Calculated properties

- thallium(III) chloride in C2/m: HSE06+D3 average distance between Tl and its 6 nearest neighbours 2.598 Å
- Hf2S3Se3Ti in R3: r2SCAN+D3(BJ) cell volume per atom 22.6 Å^3/atom
- HfZr2ZnO in Cmc21: MACE-MPA-0 (machine-learned potential) isotropic aggregate V_S 2.717 km s⁻¹, Θ_D (elastic) 353.0 K
- S3Zr2 in C2/m: DFT (r2SCAN) lattice parameter a 6.291 Å, b 10.90 Å, unit-cell parameter c 6.345 Å
- D024 Pd3Ti, W-on-Pd substitution (WPd) (site 2 of 2), on 1 of 36 sublattice sites: DFT (r2SCAN) lattice parameter a 5.515 Å, unit-cell parameter c 8.989 Å, mean dopant-site bond length (CN = 12) 2.750 Å, ΔV/V (per-atom volumes) 0.385 %
- B4CaSc in P6/mmm, (11-20)-oriented surface, film 4.8 angstroms in thickness: PET-OMAD-S (machine-learned potential) surface energy per unit area 2.26 J/m²
- B4CNbZr5 in C2/m: DFT (r2SCAN) DOS near E_F (about ±0.4 eV) 0.391 states/eV per atom, enthalpy of mixing ΔH_mix from the C2/m end members Zr5NbC5 and Zr5NbB5 0.569 meV/atom
- CGeSi2 in C2: hybrid DFT (HSE06) theoretical electronic band gap 0.63 eV
- Br3ClCs2I2Sn in Fmm2: SCAN+rVV10 (remark: doubtful: it includes the strain energy of another functional's geometry) formation energy from the elements -1.51 eV atom⁻¹
- AgGa2La2 in C2/m, neutral La vacancy (VLa) (11-fold site), pure-element reservoirs, 30-atom supercell: optB88-vdW (remark: doubtful: it includes the strain energy of another functional's geometry) ΔE_f 2.73 eV
- Ag2BaGeS4 in I222, neutral Ge vacancy (VGe), periodic cell with 32 atoms: vdW-DF2 theoretical largest E_g near the Fermi energy 0.716 eV, theoretical ε(lowest unoccupied) − ε(highest occupied) 0.000 eV [lab value: undoped Ag2BaGeS4 (tetragonal, I-42m): band gap = 2.12 eV]
- Al2CS in P-4m2, Zn-on-Al substitution (ZnAl), on 1 of 16 sublattice sites: DFT (PBEsol) theoretical largest E_g near the Fermi energy 0.335 eV, theoretical ε(lowest unoccupied) − ε(highest occupied) 0.000 eV
- MnNb8 in I4/mmm, (100)-oriented surface, film 4.8 angstroms in thickness: DFT (r2SCAN) DOS near E_F (about ±0.2 eV) 1.128 states/eV per atom
- Bi2Hf6Hg in P-62m: DFT (LDA) (remark: doubtful: it includes the strain energy of another functional's geometry) formation energy from the elements -0.16 eV atom⁻¹
- AsIn4N3 in Pmm2, Ge-on-In substitution (GeIn) (next to 2 N), on 1 of 16 sublattice sites: DFT (r2SCAN) DOS near E_F (about ±0.4 eV) 0.077 states/eV per atom
- NbMo2Pt4Al4 in Cm, neutral Mo vacancy (next to 6 Al and 6 Pt), 33-atom cell, from the pure elements: DFT (LDA) (remark: doubtful: it includes the strain energy of another functional's geometry) ΔE_f 0.72 eV
- Nd2CN2O2 in P-3m1: hybrid DFT (HSE06) largest on-site spin moment 2.823 Bohr magnetons
- IN3Rb2 in P4/mbm: PET-OMAD-S (machine-learned potential) cell volume per atom 25.6 Å^3/atom
- lutetium(III) telluride in Fddd, (001)-oriented surface, film 18.9 angstroms in thickness: SOGGA CBM depth below vacuum 4.11 eV
- Hf4N in Cmmm: optB86b-vdW (remark: doubtful: it includes the strain energy of another functional's geometry) formation energy from the elements -0.81 eV atom⁻¹
- Al2As2InP in P3m1, Si-on-Al substitution (SiAl) (site 4 of 4), on 1 of 16 sublattice sites: DFT (r2SCAN) lattice parameter a 4.055 Å, unit-cell parameter c 20.00 Å, mean dopant-site bond length (CN = 4) 2.404 Å, ΔV/V (per-atom volumes) -0.242 %
- CdSn2Te3 in I4/mmm, Ge-on-Sn substitution (GeSn), on 1 of 10 sublattice sites: DFT (r2SCAN) DOS near E_F (about ±0.4 eV) 0.175 states/eV per atom
- Rh2SnY in P63/mmc, neutral Y vacancy (VY), periodic cell with 32 atoms: r2SCAN+SOC DOS near E_F (about ±0.4 eV) 0.693 states/eV per atom
- Ge2SSe3 in Cm: rVV10 theoretical largest E_g near the Fermi energy 0.623 eV, theoretical ε(lowest unoccupied) − ε(highest occupied) 0.623 eV
- CaMnSb2 in P4/nmm, neutral antisite Mn on the Sb sublattice (MnSb) (4-fold site), periodic cell with 32 atoms: DFT (r2SCAN) (remark: not the ground state; doubtful) DOS near E_F (about ±0.4 eV) 0.367 states/eV per atom, total spin moment per cell 39.76 Bohr magnetons
- Ge3Sc in Cmcm: HISS DOS near E_F (about ±0.4 eV) 0.271 states/eV per atom
- AgAlAu4Mg2 in R-3m, (11-20)-oriented surface, film 11.4 angstroms in thickness: SG4 (remark: doubtful: it includes the strain energy of another functional's geometry) surface energy per unit area 1.06 J/m²
- N2Zr3 in Immm: DFT (r2SCAN) lattice parameter a 3.278 Å, b 4.508 Å, unit-cell parameter c 9.918 Å, crystal density 6.836 g cm⁻³, average nearest-neighbour interatomic distance 2.266 Å, average distance between N and its 6 nearest neighbours 2.273 Å
- HfIr5Ta4 in P4/mmm: DFT (r2SCAN) cell volume per atom 16.1 Å^3/atom
- MoP2 in Cmc21, (100) surface, 6.2 Å film: DFT (PBEsol) E_vac − E_F 4.55 eV
- As8Au3Ni in R-3: DFT (r2SCAN) DOS near E_F (about ±0.4 eV) 0.409 states/eV per atom
- Fe2InTi in P4/mmm, (110)-oriented surface, film 4.2 angstroms in thickness: BEEF-vdW (remark: doubtful) DOS near E_F (about ±0.2 eV) 0.881 states/eV per atom, spin polarisation near the Fermi level -22.51 %, largest on-site spin moment 1.905 Bohr magnetons